Computed values

1. Sc2Au2Sn [P4/mbm], (210) surface: r2SCAN+rVV10 specific surface energy 1.46 J/m²
2. cubic perovskite STO (211) surface: r2SCAN+rVV10 specific surface energy 1.47 J/m²
3. Zr₂TiN (011) surface [Immm]: GGA-PBEsol specific surface energy 2.21 J/m²
4. Tm₁₃In₂ (010) surface [C2/m]: r²SCAN specific surface energy 1.13 J/m²
5. β-barium orthotitanate (010) surface: r2SCAN+rVV10 specific surface energy 0.83 J/m²
6. Ba₂LuCuO₄ (110) surface [P4/mmm]: r²SCAN specific surface energy 0.78 J/m²
7. Ag₂BiO₃ (101) surface [Pnn2]: r2SCAN+rVV10 specific surface energy 0.78 J/m²
8. Ba₃SiS₅ (011) surface [Pnma]: r2SCAN+rVV10 specific surface energy 0.55 J/m²
9. BaCuTe₂ (001) surface [P4/nmm]: r2SCAN+rVV10 specific surface energy 0.31 J/m²
10. InAl2P3 [Imm2], (011) surface: r²SCAN (remark: may be polar) specific surface energy 1.16 J/m²
11. ZnC₄H₂O₄·2H₂O (131) surface [Cc]: r2SCAN+rVV10 (remark: may be polar) specific surface energy 0.47 J/m²
12. NbSi [Immm], (011) surface: r²SCAN specific surface energy 1.95 J/m²
13. FeCo4Ga [P3m1], (01-12) surface: r²SCAN specific surface energy 2.13 J/m²
14. Lu₂CoAl₄Si₂ (001) surface [I4/mmm], spin polarization neglected: r²SCAN specific surface energy 1.19 J/m²
15. Cd2Ge2As3P [C2], (210) surface: r²SCAN specific surface energy 0.63 J/m²
16. Cd₃Zn₁₂MnSe₁₆ (100) surface [I4̄3m]: r²SCAN specific surface energy 0.95 J/m²
17. Ca₂Ga₃ (151) surface [Fdd2]: r²SCAN specific surface energy 0.90 J/m²
18. Sr₂GaN (150) surface [Cmcm]: r²SCAN specific surface energy 0.47 J/m²
19. Ho3TlN [Pm-3m], (211) surface: r²SCAN specific surface energy 1.43 J/m²
20. ordered Mg₀.₅Cd₀.₅Te (011̄8) surface [R3m]: r²SCAN specific surface energy 0.33 J/m²
21. BeCdSi₂As₄ (100) surface [I4̄]: r²SCAN specific surface energy 0.70 J/m²
22. TmFe₂Al (101̄0) surface [P6₃/mmc]: r²SCAN specific surface energy 1.71 J/m²
23. NaTlBi₄ (201) surface [Cmcm]: r2SCAN+rVV10 (remark: perhaps lowered by a distortion) specific surface energy 0.39 J/m²
24. Ge₂Te₂Se (150) surface [Cmc2₁]: r2SCAN+rVV10 specific surface energy 0.30 J/m²
25. La₁₇Sn₆VO₃₆ (001) surface [P1]: r²SCAN specific surface energy 0.48 J/m²
26. LaZnGa (112̄4) surface [P6₃/mmc]: r²SCAN specific surface energy 1.04 J/m²
27. Cs2CaTe2 [Ibam], (110) surface: r²SCAN specific surface energy 0.19 J/m²
28. SrMg₂₄Zn₄Ni₃O₃₂ (103) surface [I4/mmm]: r2SCAN+U (remark: perhaps lowered by a distortion) specific surface energy 1.53 J/m²
29. KAu2Bi4 [P42/mnm], (001) surface: r2SCAN+rVV10 specific surface energy 0.49 J/m²
30. MoCr₇ (011̄1) surface [R3̄m], spin polarization neglected: r²SCAN specific surface energy 3.62 J/m²
31. Na₂MgBr₂Cl₂ (201) surface [Cmmm]: r2SCAN+rVV10 specific surface energy 0.25 J/m²
32. Zr3BiN [Cmcm], (130) surface: r²SCAN specific surface energy 0.97 J/m²